crystal, symmetry, case, functional, remark, result
9R-BaRuO3, R-3m, "Bi substituting for Ru (site 1 of 2), 1 in 6", DFT (LDA), -, density of states N(E) averaged over approximately EF ± 0.4 eV 0.567 states/eV per atom
BNi6Si2, P31m, -, DFT (LDA), -, density of states N(E) averaged over approximately EF ± 0.4 eV 0.483 states/eV per atom
ordered TaWS0.5Se3.5, P3m1, "Bi_{Se} (site 3 of 7), 1 of 21 replaced", optB88-vdW, -, density of states N(E) averaged over approximately EF ± 0.4 eV 0.499 states/eV per atom
TiW2Mn, P4/nmm, -, DFT-PBEsol, -, density of states N(E) averaged over approximately EF ± 0.4 eV 0.602 states/eV per atom; modulus of rigidity (Hill average) 97.14 GPa; Young's modulus (Voigt–Reuss–Hill average) 259.0 GPa; C11 385.3 GPa; C12 219.9 GPa; C13 172.5 GPa
La3SrZn2, P4/mmm, "Mg_{Zn}, 1 of 8 replaced", BEEF-vdW, -, density of states N(E) averaged over approximately EF ± 0.4 eV 1.261 states/eV per atom
UNiGa5, P4/mmm, "neutral Ni-on-Ga antisite (12-fold site), 28-atom cell", DFT-HSE06, not the ground state, density of states N(E) averaged over approximately EF ± 0.4 eV 0.315 states/eV per atom; electron spin polarization in an energy window around EF -7.16 %; maximum atom-resolved spin moment 1.986 Bohr magnetons
CdCuP4Si2, I-4, -, DFT-r2SCAN, -, "density of states N(E) averaged over approximately EF ± 0.4 eV 0.451 states/eV per atom; modulus of rigidity (Hill average) 31.32 GPa; Young's modulus (Voigt–Reuss–Hill average) 84.20 GPa; ΔH_mix relative to CuSiP2 (I-42d) and CdSiP2 (I-42d) 38.49 meV per atom; Voigt-Reuss-Hill Poisson ratio ν_VRH 0.344; speed of sound (longitudinal, polycrystalline) 5.891 km s⁻¹"
TiFeAs, P-62m, -, optB88-vdW, -, density of states N(E) averaged over approximately EF ± 0.4 eV 0.837 states/eV per atom
Y8C3N, R-3m, -, DFT-PBEsol, -, density of states N(E) averaged over approximately EF ± 0.4 eV 0.813 states/eV per atom
La3ScTe6Y2, P-1, "S_{Te} (next to 3 La, 1 Sc and 2 Y), 1 of 18 replaced", DFT-r2SCAN, -, density of states N(E) averaged over approximately EF ± 0.4 eV 0.630 states/eV per atom
AsCNbTa, P-3m1, "Ge_{As}, 1 of 8 replaced", DFT-HSE06, -, density of states N(E) averaged over approximately EF ± 0.4 eV 0.261 states/eV per atom
Al3Mo2V2, R-3m, "neutral Mo_{Al} (14-fold site), 28-atom supercell", TM, -, density of states N(E) averaged over approximately EF ± 0.4 eV 0.676 states/eV per atom
CoIrScTi, F-43m, -, GAM, -, density of states N(E) averaged over approximately EF ± 0.4 eV 0.585 states/eV per atom; electron spin polarization in an energy window around EF 36.59 %; maximum atom-resolved spin moment 1.276 Bohr magnetons
NiSc6Zn5, Cmmm, "neutral Zn_{Sc} (next to 1 Ni, 6 Sc and 7 Zn), 36-atom supercell", DFT-HSE06, -, density of states N(E) averaged over approximately EF ± 0.4 eV 0.494 states/eV per atom
Au12In3Sb, Fmm2, -, DFT-HSE06, -, density of states N(E) averaged over approximately EF ± 0.4 eV 0.246 states/eV per atom
CuPd2Sn, P4/mmm, -, HSEsol, "doubtful: the average over energy may be far from the value at the Fermi level itself, and can even change the other way", density of states N(E) averaged over approximately EF ± 0.4 eV 0.304 states/eV per atom